According to HSE06, V_O near the interfaces of a HfO2/SiO2 bilayer on Si(001) (2.6 Å into the amorphous SiO2 from interface 4, the lower (001) face of Si against SiO2, at a site bonded to 2 Si) (remark: one site in one model; one charge is only metastable; includes a wider rearrangement of the stack; not converged with the cell's size; this method missed its lab check; includes rebonding) has a mass-weighted atomic displacement on charge capture or emission, ΔQ (+1/0) of 17.2 amu^½ Å. At the transition-state theory on PBE0-D3(BJ) with Lindemann falloff level, the gas-phase reaction Al(CH3O)(CH3)2 → AlH(CH3)2 + HCHO (remark: the same calculation in ωB97M-V missed its lab check on main-group rates; the saddle lies below the separated products) shows a log10 of the rate coefficient in s⁻¹ at 300 °C with N2 as bath gas at 100 Pa of -4.7. At the r2SCAN+rVV10//rev-vdW-DF2 level, the reaction Co(Me-amd)2* + O* → Co(CH3NC(CH3)NCH2)(Me-amd)* + OH* on Co(0001) (Me-amd: N,N'-dimethylacetamidinate) (remark: the same calculation in rev-vdW-DF2 missed its lab check; its magnetic state may differ from rev-vdW-DF2's) shows an activation energy relative to the separately adsorbed reactants of 1.00 eV. At the RPBE-D3//r2SCAN+rVV10 level, Me3In on the clean (110) face of GaAs (coverage 0.74 per nm², reacted: split into InC2H6 (on As) and CH3 (on Ga), 1 In-C bond opened) (remark: the same calculation in r2SCAN+rVV10 missed its lab check; other products may be lower) shows an adsorption energy with surface reaction, referenced to the gas-phase molecule (exothermic negative) of -1.49 eV. At the PBEsol on r2SCAN+rVV10 geometries level, a freestanding (001)-oriented antipolar Pbca ZrO2 thin film with a thickness of 6 cation layers (indexed on a 10.1 × 5.3 × 5.1 Å cell, at +1.5% biaxial strain, bare) (remark: not checked against measurements) shows a surface energy per unit area (mean of both faces, relative to the equally strained crystal) of 1.6 J/m^2, an energy above the unstrained bulk P21/c phase of 515.5 meV per cation, a ΔE_bulk of the parent crystal at the same strain vs. the strain-free m-phase (P21/c) of 68.7 meV per cation and an absolute difference in E_vac between the top and bottom surfaces of 0.00 eV. At the r2SCAN on HSE06 geometries level, interstitial C (C(i)) in wurtzite aluminium nitride [P63mc, no. 186] (charge +3, spin 1/2, about C3v symmetry, nucleus: N with 4 Al at 1.83 to 1.91 Å, 3.41 Å from the atom with the most spin, mean of 3 alike) (remark: this charge is never the stable one; a lower, rearranged state exists; in a test radical the isotropic part was over 25% off the all-electron value) shows an isotropic part of the nitrogen-14 hyperfine tensor of 2.25 MHz and an axial part b of the ¹⁴N hyperfine interaction (A∥ = a_iso + 2b) of 0.40 MHz. According to r2SCAN, an O atom (bonded to 1 In, 2 Ga and 1 Zn; to 1 In, 1 Ga and 1 Zn without the defect; 3.60 Å from the defect) at an O vacancy holding one H (charge -1; as H on metal; the missing O was bonded to 1 In, 1 Ga and 2 Zn; nearest metals Zn at 1.6 Å, Zn at 1.9 Å, Ga at 2.2 Å, In at 2.6 Å and Ga at 3.0 Å) in a-InGaZnO4 obtained at a quenching rate of 3 K ps⁻¹ (remark: not checked against measurements; a learned potential made the glass; metals trap two of the electrons, and in HSE06 such forms are almost never as stable as charge +1; without the cell's charged background, about 0.2 eV higher per unit of positive charge; with the core hole its sign may differ) has an O 1s XPS binding energy shift (initial-state approximation) referenced to the mean of all O sites in the defect-free film of 0.37 eV and an O 1s binding energy shift without final-state effects, relative to the same atom in the absence of the defect of 0.10 eV. At the PBE0-D3(BJ) level, gaseous Hf(NiPr2)(OMe)3 shows a central-atom-to-ligand Hf-N distance of 2.052 Å, a shortest Hf–O bond distance between the central atom and a ligand of 1.912 Å, a longest Hf–O coordination distance at the Hf center of 1.923 Å, a q(Hf) of the central atom, IAO of 1.51 e and a Bader charge of the central Hf atom of 2.63 e. According to PBEsol (partly with r2SCAN force constants) + T-matrix and Boltzmann transport, oxygen vacancies in monoclinic gallium sesquioxide (threefold (two tetrahedral Ga neighbors) O site, neutral, averaged over directions) (remark: the same calculation in r2SCAN missed its lab check; a lower structure may have been missed; this charge state may not be the stable one) has a defect concentration at which κ_latt(300 K) is 10% below its defect-free value of 9.1e+19 cm⁻³. According to ωB97M-V//PBE0-D3(BJ), the gas-phase reaction AlCl3 + H2O → AlCl2(OH) + HCl (remark: not checked against measurements) has a ΔH_298K for the reaction of 15.1 kJ/mol, a reaction Gibbs energy, Δ_rG, at T = 298 K and p = 1 bar of 13 kJ/mol, a reaction Gibbs energy, Δ_rG, at T = 500 K and p = 1 bar of 11 kJ/mol and a reaction Gibbs energy, Δ_rG, at T = 700 K and p = 1 bar of 8 kJ/mol. At the RPBE on r2SCAN geometries level, La diffusing by the vacancy mechanism in scandium trialuminide [Pm-3m, no. 221] (on Al's site, paired with a vacancy of Al, rich limits set by the pure elements or spontaneous vacancies, ignoring other compounds) (remark: the same calculation in r2SCAN missed its lab check; diffusion in real samples may be far faster) shows a Q with thermal equilibrium vacancies (Al-rich limit) of 2.03 eV and a Q with thermal equilibrium vacancies (Sc-rich limit) of 1.44 eV. At the ωB97M-V//r2SCAN+rVV10 with a CCSD(T) cluster correction level, the reaction PHC(CH3)3* → PH2* + CH2C(CH3)2(g) (β-hydride elimination; the group's β H atom goes to the P atom that bore the alkyl) at the two atoms of one dimer (Ge-PHC(CH3)3 and Ge-H) on otherwise H-terminated Si(001)-(2×1) with a top layer of Ge (2.36 nm² cell) (remark: not checked against measurements; a lower path may exist) shows a barrier height of 3.08 eV and an energy barrier of the reverse surface reaction, from adsorbed products of 2.11 eV.